First-principles data

RPBE//rev-vdW-DF2 run on Zn(C2H5)2 adsorbed on Mo(110) with an Cl precoverage of 8.0 nm⁻², lateral cell area: 1.12 nm² (remark: the same calculation in rev-vdW-DF2 missed its lab check on clean surfaces; the layer rearranges into a higher form than its reference, and a lower one may exist; an adsorbed state may be short-lived; it may split as it lands) finished: adsorption energy difference from the bare surface (positive if weaker) = 1.85 eV
rev-vdW-DF2 run on (CH3)3CNH2 adsorbed on the Ru(0001) surface with 2.5 preadsorbed acetylacetonate ligands per nm², 1.59 nm² cell, acac: acetylacetonate (remark: this method missed its lab check on clean surfaces; the clean surface's cell may differ in width) finished: adsorption energy difference from the bare surface (positive if weaker) = 0.52 eV
RPBE//rev-vdW-DF2 run on OH adsorbed on Ir(111) precovered with 1.9 (MeCp) per nm², 1.61 nm² cell (remark: the same calculation in rev-vdW-DF2 missed its lab check on clean surfaces; the clean surface's cell may differ in width) finished: adsorption energy difference from the bare surface (positive if weaker) = -0.05 eV
r²SCAN+rVV10//rev-vdW-DF2 run on NH3 adsorbed on the Rh(111) surface with 1.9 preadsorbed acetylacetonate ligands per nm², 1.57 nm² cell, acac: acetylacetonate (remark: the same calculation in rev-vdW-DF2 missed its lab check on clean surfaces; the slab's lower magnetic state isn't used; the clean surface's cell may differ in width) finished: adsorption energy difference from the bare surface (positive if weaker) = -0.14 eV
RPBE//rev-vdW-DF2 run on Ni(acac)2 adsorbed on Al/Ni-terminated NiAl(110) precovered with 12.2 Al per nm², 1.64 nm² cell, acac: acetylacetonate (remark: the same calculation in rev-vdW-DF2 missed its lab check on clean surfaces; an adsorbed state may be short-lived; it binds differently on the clean surface) finished: adsorption energy difference from the bare surface (positive if weaker) = -0.08 eV